Calculated properties

Compound  Symmetry  System  Theory  Remark  Critical defect density nc for a 10% loss of lattice thermal conductivity (LTC) at room temperature [cm⁻³]  Critical defect density nc for a 50% loss of lattice thermal conductivity (LTC) at room temperature [cm⁻³]
diamond cubic elemental silicon  Fd3̄m  interstitial F (Fᵢ), charge -1, no free-carrier scattering  r2SCAN + T-matrix and Boltzmann transport  this method missed its lab check on dopants that give free carriers  9.9e+18  2.7e+20
wurtzite aluminium nitride  -  substitutional Sb on the Al site (Sb_Al), charge +2, no free-carrier scattering, averaged over directions  PBEsol (partly with r2SCAN force constants) + T-matrix and Boltzmann transport  the same calculation in r2SCAN missed its lab check on dopants that give free carriers; the defect's scattering is probably a little low  2.7e+18  4.9e+19